Simulation summary

NbS2Sn (space group P63/mmc)
functional: GGA-PBEsol
unit-cell parameter a: 3.297 angstrom
cell length c: 17.32 angstrom
experiment: a = 3.324, c = 17.37 Å (hexagonal, Sn-intercalated NbS2)

tetragonal YOF (space group P4/nmm), (100) surface, 9.5 Å film
functional: revTPSS
electron affinity χ: 1.0 eV

Cu2As (space group P4/nmm), (100) surface, 9.4 Å film
functional: GGA-PBEsol
mean NN distance: 2.415 angstrom
film thickness (nucleus to nucleus): 7.772 angstrom
shortest interatomic distance d_min: 2.370 angstrom

C7GeSi6Sn2 (space group P3m1), neutral vacant C site (site 7 of 7), 48-atom cell, from the pure elements
functional: GGA-PBEsol
formation energy: 3.7 eV

Ge2Si4TaW2 (010) surface (space group Cm), 4.6 Å film
functional: GGA-PBEsol
specific surface energy: 2.2 J m-2

Be2CaGe2 (space group P4/nmm), neutral Ge-on-Be antisite (5-fold site), 30-atom cell
functional: GGA-PBE
DOS near E_F (about ±0.4 eV): 0.171 states/eV per atom

Pb3ZrTi2O9 (space group Pmm2), neutral O vacancy (site 4 of 6), 30-atom cell
functional: AM05
calculated largest gap near E_F: 0.957 eV
calculated occupied-unoccupied gap: 0.578 eV

GeC, sheet
functional: LDA
electron affinity χ: 2.6 eV

Pb2Pd (101) surface (space group I4/mcm), 6.8 Å film
functional: GGA-PBEsol
workfunction: 4.0 eV

WMoS2Te2 (space group Cm), sheet, 1 layer
functional: LDA
ionization energy: 5.3 eV

D03-ordered CrFe3
functional: GGA-PBE
remark: doubtful
crystal density: 8.050 g/cm^3
mean NN distance: 2.450 angstrom
unit-cell parameter a: 5.658 angstrom
average bond length from Cr to its 8 closest atoms: 2.450 angstrom
average bond length from Fe to its 8 closest atoms: 2.450 angstrom

B3 magnesium selenide (110) surface, 10.5 Å film
functional: SevenNet-0+D3(BJ) (machine-learned potential)
specific surface energy: 0.7 J m-2

PdSbSe (space group P213), neutral Pd-on-Se antisite, 24-atom cell
functional: r²SCAN
DOS near E_F (about ±0.4 eV): 0.400 states/eV per atom

TlGaPAs (space group P3m1), (11-20) surface, 4.1 Å film
functional: PET-OMAD-S (machine-learned potential)
specific surface energy: 0.4 J m-2

iron monoboride, (001)-oriented film, about 8 Å thick, with Co for the outermost Fe
functional: revPBE
net spin moment: 0.7 μB per atom

In5GaAl2Sb8 (space group Imm2)
functional: LDA
average bond length from In to its 4 closest atoms: 2.782 angstrom